Computed values

When the gas-phase reaction Ti(NMe2)3(OEt) → Ti(NMe2)3(OH) + C2H4 is calculated with transition-state theory on ωB97M(2)//PBE0-D3(BJ) (remark: not checked against measurements), the log10[k∞(200 °C)/s⁻¹] is -17.0, the log10[k∞(300 °C)/s⁻¹] is -11.6 and the log10[k∞(400 °C)/s⁻¹] is -7.9.
We ran transition-state theory on ωB97M(2)//PBE0-D3(BJ) on the gas-phase reaction Sn(NEt2)2 → SnH(NEt2) + EtN=CHMe (remark: not checked against measurements) and found that its log10[k∞(200 °C)/s⁻¹] is -0.8, its log10[k∞(300 °C)/s⁻¹] is 1.7 and its log10[k∞(400 °C)/s⁻¹] is 3.4.
When the gas-phase reaction SiHMe3 → SiMe2 + CH4 is calculated with transition-state theory on PBE0-D3(BJ) (remark: not checked against measurements), the log10[k∞(200 °C)/s⁻¹] is -20.0, the log10[k∞(300 °C)/s⁻¹] is -14.1 and the log10[k∞(400 °C)/s⁻¹] is -9.9.
When the gas-phase reaction MoHCl3(NCMe)2 → MoCl2(NCMe)2 + HCl (NCMe: acetonitrile) is calculated with transition-state theory on PBE0-D3(BJ) (remark: not checked against measurements; the products need a change of spin), the log10[k∞(200 °C)/s⁻¹] is 0.0, the log10[k∞(300 °C)/s⁻¹] is 2.5 and the log10[k∞(400 °C)/s⁻¹] is 4.2.
We ran transition-state theory on r2SCAN-D4//PBE0-D3(BJ) on the gas-phase reaction BMe2(NEt2) → BMe2(NHEt) + C2H4 (remark: not checked against measurements) and found that its log10[k∞(200 °C)/s⁻¹] is -23.4, its log10[k∞(300 °C)/s⁻¹] is -16.9 and its log10[k∞(400 °C)/s⁻¹] is -12.3.
When the gas-phase reaction Ta(O)Et3 → Ta(O)HEt2 + C2H4 is calculated with transition-state theory on PBE0-D3(BJ)//ωB97M-V (remark: not checked against measurements; the saddle lies below the separated products), the log10[k∞(200 °C)/s⁻¹] is -3.2, the log10[k∞(300 °C)/s⁻¹] is -0.6 and the log10[k∞(400 °C)/s⁻¹] is 1.3.
We ran transition-state theory on PBE0-D3(BJ) on the gas-phase reaction AsH2(nPr) → AsH3 + propene (remark: not checked against measurements) and found that its log10[k∞(200 °C)/s⁻¹] is -14.7, its log10[k∞(300 °C)/s⁻¹] is -9.7 and its log10[k∞(400 °C)/s⁻¹] is -6.2.
When the gas-phase reaction Si(NHiPr)(OMe)3 → SiH(OMe)3 + HN=CMe2 is calculated with transition-state theory on r2SCAN-D4//PBE0-D3(BJ) (remark: not checked against measurements), the log10[k∞(200 °C)/s⁻¹] is -19.1, the log10[k∞(300 °C)/s⁻¹] is -13.5 and the log10[k∞(400 °C)/s⁻¹] is -9.6.